DFT results

Crystal, Space group, Theory, Result
rhombohedral Sr2Ni2Si, R-3m, r2SCAN+rVV10, free-carrier plasma energy without interband screening 4.67 eV; unscreened plasma energy (minimum over polarisation directions) 2.18 eV; lowest-energy plasmon 11.26 eV; plasmonic quality factor −ε_1/ε_2 at 633 nm 0.37; α_s (opaque sample) 42 %; luminous transmittance T_lum for a 10 nm thin film 50 %
tetragonal Ta8Tc, I4/mmm, r²SCAN, free-carrier plasma energy without interband screening 6.16 eV; unscreened plasma energy (minimum over polarisation directions) 5.30 eV; lowest-energy plasmon 22.18 eV; α_s (opaque sample) 36 %; luminous transmittance T_lum for a 10 nm thin film 25 %; spectral width of the hyperbolic regime 0.00 eV
cubic TiCoPtZn, F-43m, r²SCAN, free-carrier plasma energy without interband screening 3.36 eV; lowest-energy plasmon 14.59 eV; α_s (opaque sample) 47 %; luminous transmittance T_lum for a 10 nm thin film 16 %; interband ε_2 averaged over 800–2500 nm 22
orthorhombic La2CuN, Cmcm, r²SCAN, free-carrier plasma energy without interband screening 3.61 eV; unscreened plasma energy (minimum over polarisation directions) 2.41 eV; lowest-energy plasmon 11.28 eV; plasmonic quality factor −ε_1/ε_2 at 633 nm 0.34; α_s (opaque sample) 45 %; luminous transmittance T_lum for a 10 nm thin film 48 %
trigonal Sc4Sn2CN, P-3m1, r²SCAN, free-carrier plasma energy without interband screening 4.26 eV; unscreened plasma energy (minimum over polarisation directions) 1.27 eV; lowest-energy plasmon 6.66 eV; plasmonic quality factor −ε_1/ε_2 at 633 nm 0.08; α_s (opaque sample) 46 %; luminous transmittance T_lum for a 10 nm thin film 32 %
rhombohedral Ca2Ni3Cu, R-3m, r²SCAN, free-carrier plasma energy without interband screening 3.60 eV; unscreened plasma energy (minimum over polarisation directions) 3.49 eV; lowest-energy plasmon 9.10 eV; plasmonic quality factor −ε_1/ε_2 at 633 nm 0.51; α_s (opaque sample) 38 %; luminous transmittance T_lum for a 10 nm thin film 31 %
orthorhombic TaNb4C5, Immm, r²SCAN, free-carrier plasma energy without interband screening 7.44 eV; unscreened plasma energy (minimum over polarisation directions) 7.26 eV; lowest-energy plasmon 18.10 eV; plasmonic quality factor −ε_1/ε_2 at 633 nm 0.36; α_s (opaque sample) 36 %; luminous transmittance T_lum for a 10 nm thin film 43 %
tetragonal Mg2Ga9Al, P4/mmm, r²SCAN, free-carrier plasma energy without interband screening 9.43 eV; unscreened plasma energy (minimum over polarisation directions) 8.69 eV; lowest-energy plasmon 13.83 eV; plasmonic quality factor −ε_1/ε_2 at 633 nm 2.6; α_s (opaque sample) 9 %; luminous transmittance T_lum for a 10 nm thin film 9 %
cubic ScZrCoIr, F-43m, r²SCAN, free-carrier plasma energy without interband screening 3.63 eV; lowest-energy plasmon 13.52 eV; α_s (opaque sample) 50 %; luminous transmittance T_lum for a 10 nm thin film 23 %; interband ε_2 averaged over 800–2500 nm 23
orthorhombic SrMgNi2In4, Amm2, r²SCAN, free-carrier plasma energy without interband screening 4.44 eV; unscreened plasma energy (minimum over polarisation directions) 3.84 eV; lowest-energy plasmon 11.97 eV; plasmonic quality factor −ε_1/ε_2 at 633 nm 0.09; α_s (opaque sample) 38 %; luminous transmittance T_lum for a 10 nm thin film 23 %
CsCl-type LiAg, Pm-3m, r²SCAN, free-carrier plasma energy without interband screening 7.74 eV; lowest-energy plasmon 7.07 eV; plasmonic quality factor −ε_1/ε_2 at 633 nm 4.0; α_s (opaque sample) 11 %; luminous transmittance T_lum for a 10 nm thin film 43 %; interband ε_2 averaged over 800–2500 nm 25
orthorhombic CaPtGa4, Cmcm, r²SCAN, free-carrier plasma energy without interband screening 5.14 eV; unscreened plasma energy (minimum over polarisation directions) 4.26 eV; lowest-energy plasmon 14.17 eV; plasmonic quality factor −ε_1/ε_2 at 633 nm 0.44; α_s (opaque sample) 32 %; luminous transmittance T_lum for a 10 nm thin film 19 %
tetragonal RhIrAl2, P4/mmm, r²SCAN, free-carrier plasma energy without interband screening 4.54 eV; unscreened plasma energy (minimum over polarisation directions) 4.46 eV; lowest-energy plasmon 20.13 eV; α_s (opaque sample) 48 %; luminous transmittance T_lum for a 10 nm thin film 33 %; spectral width of the hyperbolic regime 0.00 eV
tetragonal ZrRh2Si2, I4/mmm, r²SCAN, free-carrier plasma energy without interband screening 5.26 eV; unscreened plasma energy (minimum over polarisation directions) 4.41 eV; lowest-energy plasmon 17.89 eV; plasmonic quality factor −ε_1/ε_2 at 633 nm 0.05; α_s (opaque sample) 42 %; luminous transmittance T_lum for a 10 nm thin film 27 %
tetragonal La2MgAu3Ge4, P-4m2, r²SCAN, free-carrier plasma energy without interband screening 3.71 eV; unscreened plasma energy (minimum over polarisation directions) 2.48 eV; lowest-energy plasmon 13.65 eV; α_s (opaque sample) 44 %; luminous transmittance T_lum for a 10 nm thin film 22 %; spectral width of the hyperbolic regime 0.00 eV
orthorhombic MgSn, Amm2, r²SCAN, free-carrier plasma energy without interband screening 7.71 eV; unscreened plasma energy (minimum over polarisation directions) 6.89 eV; lowest-energy plasmon 12.84 eV; plasmonic quality factor −ε_1/ε_2 at 633 nm 1.6; α_s (opaque sample) 18 %; luminous transmittance T_lum for a 10 nm thin film 19 %
cubic Ti3NbN4, Pm-3m, r²SCAN, free-carrier plasma energy without interband screening 8.37 eV; lowest-energy plasmon 3.03 eV; width of the transparent region above the plasmon frequency 0.00 eV; plasmonic quality factor −ε_1/ε_2 at 633 nm 4.9; α_s (opaque sample) 18 %; luminous transmittance T_lum for a 10 nm thin film 61 %
orthorhombic La3Au9Sn2, Immm, r²SCAN, free-carrier plasma energy without interband screening 3.49 eV; unscreened plasma energy (minimum over polarisation directions) 2.90 eV; lowest-energy plasmon 11.58 eV; plasmonic quality factor −ε_1/ε_2 at 633 nm 0.61; α_s (opaque sample) 35 %; luminous transmittance T_lum for a 10 nm thin film 31 %
Zr2PtAu, P21/m, r²SCAN, free-carrier plasma energy without interband screening 3.76 eV; unscreened plasma energy (minimum over polarisation directions) 2.71 eV; lowest-energy plasmon 13.83 eV; plasmonic quality factor −ε_1/ε_2 at 633 nm 0.04; α_s (opaque sample) 45 %; luminous transmittance T_lum for a 10 nm thin film 28 %
rhombohedral Lu3Pd4, R-3, r²SCAN, free-carrier plasma energy without interband screening 3.37 eV; unscreened plasma energy (minimum over polarisation directions) 3.29 eV; lowest-energy plasmon 11.71 eV; plasmonic quality factor −ε_1/ε_2 at 633 nm 0.55; α_s (opaque sample) 39 %; luminous transmittance T_lum for a 10 nm thin film 41 %
rhombohedral Hf2CS, R3m, r²SCAN, free-carrier plasma energy without interband screening 1.65 eV; unscreened plasma energy (minimum over polarisation directions) 1.31 eV; lowest-energy plasmon 21.54 eV; α_s (opaque sample) 51 %; luminous transmittance T_lum for a 10 nm thin film 36 %; spectral width of the hyperbolic regime 0.00 eV
Ti5RhIr6, Immm, r²SCAN, free-carrier plasma energy without interband screening 2.74 eV; unscreened plasma energy (minimum over polarisation directions) 2.15 eV; lowest-energy plasmon 13.15 eV; α_s (opaque sample) 42 %; luminous transmittance T_lum for a 10 nm thin film 13 %; spectral width of the hyperbolic regime 0.00 eV
tetragonal Hf4VIr3, I4/mmm, r²SCAN, free-carrier plasma energy without interband screening 3.82 eV; unscreened plasma energy (minimum over polarisation directions) 2.72 eV; lowest-energy plasmon 15.87 eV; α_s (opaque sample) 41 %; luminous transmittance T_lum for a 10 nm thin film 19 %; spectral width of the hyperbolic regime 0.00 eV
rhombohedral Y4AgAu2, R-3m, r²SCAN, free-carrier plasma energy without interband screening 2.79 eV; unscreened plasma energy (minimum over polarisation directions) 2.41 eV; lowest-energy plasmon 11.90 eV; plasmonic quality factor −ε_1/ε_2 at 633 nm 0.75; α_s (opaque sample) 42 %; luminous transmittance T_lum for a 10 nm thin film 53 %